With DFT (PBEsol), we obtain for Cu1 Na1 Se1 (P4/nmm) a heat of formation of -0.59 eV per atom.
Calculations on Al4 Mg1 O8 Zn1 (F-43m) with DFT-LDA (remark: doubtful: it includes the strain energy of another functional's geometry) yield a heat of formation of -3.12 eV per atom.
With PBE+D3, we obtain for Ge1 Si1 Sn2 (Cm) a heat of formation of 0.22 eV per atom.
With PBEsol+D3, we obtain for Cd4 S5 Te1 Zn2 (P3m1) a heat of formation of -0.64 eV per atom.
With SevenNet-0 (machine-learned potential), we obtain for FePtNi2 (Pmm2) a heat of formation of -0.06 eV per atom.
Calculations on wurtzite HgSe with DFT (PBE) yield a heat of formation of -0.20 eV per atom. Measurements on HgSe (F-43m) find a formation enthalpy of -10.4 kcal/mol, or -0.225 eV/atom (298 K).
With PET-OMat-S (machine-learned potential), we obtain for C5 Mo3 Si3 (Cm) a heat of formation of 0.40 eV per atom.
With DFT (PBEsol), we obtain for Lu2Pb2O7 (C2/m) a heat of formation of -2.00 eV per atom.
With SevenNet-l3i5 (machine-learned potential), we obtain for C2 Cr4 Sn1 Zn1 (P-6m2) a heat of formation of -0.10 eV per atom.
With SCAN, we obtain for t-HfO2 (remark: doubtful: it includes the strain energy of another functional's geometry) a heat of formation of -3.88 eV per atom. Measurements on HfO2 (phase not stated) find a formation enthalpy of -266 kcal/mol (298 K).
With rev-vdW-DF2, we obtain for B2 N1 P1 (P-6m2) a heat of formation of 0.11 eV per atom.
With PET-MAD-S 1.6 (machine-learned potential), we obtain for Bi1 Pb2 S6 Sc1 (Fm-3m) a heat of formation of -0.46 eV per atom.
With PET-MAD-S 1.6 (machine-learned potential), we obtain for Al2 In1 N8 Sc4 Y1 (Cm) a heat of formation of -1.51 eV per atom.
Calculations on Ga2B2N3P (P-6m2) with rev-vdW-DF2 yield a heat of formation of 1.11 eV per atom.
Calculations on Au1 Cl6 Cs2 P1 (P4/mmm) with DFT (PBEsol) yield a heat of formation of -1.11 eV per atom.
With DFT (PBE), we obtain for Hf1 Si4 V2 Zr1 (Pmmm) (remark: doubtful: it includes the strain energy of another functional's geometry) a heat of formation of -0.33 eV per atom.
With DFT (PBE), we obtain for Li2 Mg1 Mn1 Pd4 (R-3m) (remark: doubtful: it includes the strain energy of another functional's geometry) a heat of formation of -0.50 eV per atom.
With PBE+D3(BJ), we obtain for O1 Sb2 Se2 (P4/nmm) a heat of formation of -0.58 eV per atom.
With PBE+U, we obtain for F6 Mn1 O4 Ti3 (Fm-3m) a heat of formation of -3.27 eV per atom.
With r2SCAN meta-GGA, we obtain for Ge3 Ni6 Si3 Zr1 (P-6m2) a heat of formation of -0.40 eV per atom.
With rev-vdW-DF2, we obtain for S1 Te7 Ti4 (Pm) a heat of formation of -0.70 eV per atom.
With DFT (PBEsol), we obtain for Al1 La1 O3 (R3m) a heat of formation of -3.11 eV per atom. Measurements on La2Al2O6 (R-3c) find a formation enthalpy of -3588 kJ/mol (298 K).
With DFT-LDA, we obtain for SnPt2Se6 (P-3m1) (remark: doubtful: it includes the strain energy of another functional's geometry) a heat of formation of -0.38 eV per atom.
Calculations on Ga2B2N3As (P-6m2) with MACE-MPA-0 (machine-learned potential) (remark: doubtful: it includes the strain energy of another functional's geometry) yield a heat of formation of 0.29 eV per atom.
With DFT (PBE), we obtain for TaWMo2N4 (P3m1) (remark: doubtful: it includes the strain energy of another functional's geometry) a heat of formation of -0.51 eV per atom.
Calculations on Au4NBr (I-4m2) with DFT (PBEsol) yield a heat of formation of 0.56 eV per atom.
Calculations on Mo1 N2 Nb1 (P4/mmm) with RPBE yield a heat of formation of -0.54 eV per atom.
With rev-vdW-DF2, we obtain for Ga1 In1 Sb3 Sc1 (I4mm) (remark: doubtful: it includes the strain energy of another functional's geometry) a heat of formation of -0.25 eV per atom.
With r2SCAN meta-GGA, we obtain for Ba3 O9 Ti2 Zr1 (Cmm2) a heat of formation of -3.47 eV per atom.
With PET-OMAD-S (machine-learned potential), we obtain for Ga1 N3 Sc1 Y1 (P3m1) a heat of formation of -1.31 eV per atom.
With LDA+SOC, we obtain for Bi2 Ca4 N1 P1 (Amm2) (remark: doubtful: it includes the strain energy of another functional's geometry) a heat of formation of -0.88 eV per atom.
Calculations on Ba2 Ge3 (Imm2) with DFT (PBEsol) yield a heat of formation of -0.48 eV per atom.